Calculated properties

We ran r²SCAN+rVV10 on a Si atom (in C3H9O2Si; bonded to 2 O and C, and to O of the surface) of the adsorbed product of the step O-H* + SiMe(OMe)3 → O-SiMe(OMe)2* + MeOH on (101) face of alpha-cristobalite SiO₂ carrying 4.9 hydroxyls per square nanometre as single silanols (coverage = 0.61/nm2) (remark: the product may have lower forms) and found that its interatomic distance between bonded Si and O atoms is 1.64 Å, its interatomic distance between bonded Si and C atoms is 1.84 Å, its distance from adsorbate Si to the bonded surface O atom is 1.62 Å and its z coordinate relative to the highest non-hydrogen atom of the slab without adsorbate is 1.2 Å.

We ran r²SCAN+rVV10 on a surface Si atom (bonded to O, Si and Ge, and to Cl of the adsorbate; 1.5 Å below the adsorbate-free surface's top heavy atom) beside reacted Cl2 (split into Cl (on Ge) and Cl (on Si)) on Si₀.₅Ge₀.₅(100) with Si–OH and Ge–H on every dimer, alternating sides along the dimer row (coverage = 0.82/nm2) (remark: one random arrangement of the alloy; other products may be lower) and found that its interatomic distance between bonded Si and O atoms is 1.65 Å, its bond distance R(Si–Si) is 2.35 Å, its interatomic distance between bonded Si and Ge atoms is 2.38 Å and its d(Si–Cl_ads) is 2.08 Å.